formula  space group  case  method  remark  result
Zn5MgO6  P3m1, no. 156  -  PBE  -  V/N 12.4 A^3/atom
SnTiBa2O6  P4/mmm, no. 123  -2.4% [001] uniaxial strain  rigid-ion Morse (force field)  -  V/N 13.3 A^3/atom
ZnCd3Se2Te2  Cm, no. 8  -  PBE  -  V/N 31.1 A^3/atom
Al6PAs2Sb3  P3m1, no. 156  +2.25% (0001) biaxial strain, out-of-plane dimension fixed  PBEsol  without LO-TO splitting  maximum zone-center phonon frequency (no LO-TO splitting) 408 cm⁻¹
CsCl-type ZnMn  -  +1.6% equibiaxial strain in (001)  PBE  -  magnetization M 0.00 Bohr magnetons per atom
ordered Hf0.5Ti0.5S2  P-3m1, no. 164  +2% (0001) biaxial strain, out-of-plane dimension fixed  PET-OMat-S+D3(BJ) (machine-learned potential)  without LO-TO splitting  maximum zone-center phonon frequency (no LO-TO splitting) 340 cm⁻¹
Ga5PtW2  P4/mmm, no. 123  -  PW91  doubtful: it includes the strain energy of another functional's geometry  formation energy 0.17 eV atom⁻¹
NbRuBa2O6  P4/mmm, no. 123  +1% [110] uniaxial strain  HSE03  -  maximum local spin moment 0.836 μ_B
Ba2ZrTiO6  P4mm  -2% biaxial strain in the (110) plane  PBEsol  -  lattice parameter a 5.711 Å; cell length c 4.085 Å; crystallographic density D_x 6.358 g/cc; average distance from each atom to its closest neighbor 2.116 Å; d_min(Ti–first shell) 1.817 Å; largest Ti–ligand distance in the first coordination shell 2.000 Å
AlGa2As3  P3m1, no. 156  -  LDA  -  bulk elastic modulus 75 GPa
cubic niobium nitride  -  -  MS2  -  average v_F 9.118 10⁵ m/s
ordered W0.5Mo0.5N  P-3m1, no. 164  -1% equibiaxial strain in (0001)  PW91  -  density of states N(E) averaged over approximately E_F ± 0.2 eV 0.452 states/eV per atom; average v_F 7.234 10⁵ m/s